We ran r2SCAN meta-GGA on AgNi3O2F6 (space group P-3m1) and found that its ΔE_f is -1.6 eV per atom.
When Mg5Be2B12 (magnesium beryllium boride) (space group P6/mmm) is calculated with DFT (PBE), the net magnetization is 0.0 μB/atom.
When MnP2O7 (space group P2_1) is calculated with r2SCAN+rVV10, the V/N is 12 A^3/atom.
We ran r2SCAN meta-GGA on TiBeSi (titanium beryllium silicide) (space group P-6m2) and found that its net magnetization is 0.0 μB/atom.
When Rb2Mn2(TeO3)3 (space group R3m) is calculated with r2SCAN+U, the ΔE_f is -1.6 eV per atom.
We ran r2SCAN meta-GGA on the Mn-Ni-Al compound Mn3Ni4Al (space group P4/mmm) and found that its elastic shear modulus is 77 GPa and its tensile modulus is 199 GPa.
We ran HSE06 hybrid DFT on BP3N6 (space group P21) and found that its computed bandgap is 4.4 eV.
When KB3O5 (space group P-421m) is calculated with r2SCAN+rVV10, the V/N is 11 A^3/atom.
When LaRhS3 (space group Pnma) is calculated with DFT (PBE), the density is 5.60 g cm⁻³, the signed distance to the hull of all other phases (positive above) is 89 meV atom⁻¹ and the E_coh is 5.09 eV per atom.
We ran G0W0@r2SCAN, before the exciton on SiHS (space group Fdd2) and found that its one-shot GW bandgap before subtracting the exciton binding energy is 5.25 eV.
We ran DFT (PBE) on Ti2GaN (titanium gallium nitride) (space group P6_3/mmc) and found that its bulk modulus is 158 GPa. Experiment gives Ti2GaN (P63/mmc) a bulk modulus of 189 GPa (anvil cell compression).
We ran r2SCAN meta-GGA on sodium chloride (NaCl) (space group P-1) and found that its computed minimum vertical gap between the valence and conduction bands is 5.60 eV. In the lab, NaCl (NaCl structure, Fm-3m) shows a band gap of 8.5 eV (approximate value).
When lutetium(III) selenide (Lu2Se3) (space group Pnma) is calculated with r2SCAN meta-GGA, the density is 8.36 g cm⁻³, the signed distance to the hull of all other phases (positive above) is 87 meV atom⁻¹ and the E_coh is 5.26 eV per atom.
When Mg2BN2Br (space group C2/m) is calculated with r2SCAN meta-GGA, the density is 2.67 g cm⁻³, the signed distance to the hull of all other phases (positive above) is 70 meV atom⁻¹ and the E_coh is 4.62 eV per atom. In experiments on Mg2BN2Br (monoclinic), the density is 3.004 g/cm³ (powder, X-ray density).
We ran r2SCAN, harmonic on MgThF6 (magnesium thorium fluoride) (space group Fm-3m) and found that its lowest Γ-point optical phonon frequency (r2SCAN, negative if imaginary) is -24 cm^-1, its highest q = 0 phonon frequency from the analytic part of the r2SCAN dynamical matrix is 601 cm^-1, its lowest r2SCAN vibrational frequency among modes that double the unit cell (negative for an imaginary mode) is -23 cm^-1, its largest imaginary phonon frequency (r2SCAN, given as negative, 0 if none) is -24 cm^-1 and its highest phonon frequency calculated with r2SCAN is 611 cm^-1.
We ran r2SCAN meta-GGA on RbZn2PS (space group I4mm) and found that its ΔE_f is -0.8 eV per atom.
We ran r2SCAN meta-GGA on CsIrS2 (space group P63/mmc) and found that its ε_elec from r2SCAN is 8.21.
We ran r2SCAN+U on Fe2O(AsO4) (space group Pnnm) and found that its maximum local moment m_max is 3.87 μB, its magnetization is 0.00 T and its lowest energy among non-FM spin configurations, referenced to FM is -74 meV per magnetic atom.
We ran r2SCAN meta-GGA on Ba11Sb4Se5 (space group C2/m) and found that its V/N is 42 A^3/atom.
We ran r2SCAN meta-GGA on Na2ZnAu2Te3 (space group P63mc) and found that its density is 6.74 g cm⁻³, its E_coh is 2.72 eV per atom and its total density of states (TDOS) at E_F is 0.03 per eV per atom.
We ran r2SCAN meta-GGA on the Mn-Ni-Rh-Pd compound Mn5NiRhPd (space group Immm) and found that its V/N is 14 A^3/atom.
When Ca2BiF7 (calcium bismuth fluoride) (space group Fmm2) is calculated with HSE06 hybrid DFT, the ΔE_f is -3.4 eV per atom.
We ran r2SCAN+rVV10 on Ba3CoO5 (space group I4/mcm) and found that its net magnetization is 0.0 μB/atom.
We ran r2SCAN+U on Tl2Mn2O7 (thallium manganese oxide) (space group Fd-3m) and found that its computed bandgap is 0.2 eV. As measured, it has an optical gap of 1.6 eV (pyrochlore, 295 K, approximate, from onset of optical conductivity, reflectivity Kramers-Kronig analysis).